Calculated properties

When a native hafnium interstitial in m-HfO2 (charge +3, spin 1/2, about C1 symmetry, nucleus: O with 4 Hf at 2.04 to 2.22 Å, 2.04 Å from the atom with the most spin) is calculated with r²SCAN on HSE06 geometries (remark: the sign means little, as η is near 1), the ¹⁷O quadrupolar coupling constant CQ is -1.58 MHz.
When a native silicon interstitial in α-quartz SiO2 (charge +3, spin 1/2, about C1 symmetry, nucleus: O with 3 Si at 1.72 to 1.78 Å, 1.78 Å from the atom with the most spin) is calculated with r²SCAN on HSE06 geometries (remark: this charge is never the stable one), the ¹⁷O quadrupolar coupling constant CQ is 5.81 MHz and the ∫(ρ↑ − ρ↓) dV over the atom's Voronoi cell is 0.052 electrons.
We ran r²SCAN on HSE06 geometries on an arsenic dopant on an aluminum site in sapphire (Al2O3) (charge -3, spin 1/2, about C1 symmetry, nucleus: O with 4 Al at 1.83 to 2.00 Å, 2.89 Å from the atom with the most spin) (remark: this charge is never the stable one) and found that its ¹⁷O quadrupolar coupling constant CQ is 2.10 MHz and its ∫(ρ↑ − ρ↓) dV over the atom's Voronoi cell is 0.066 electrons.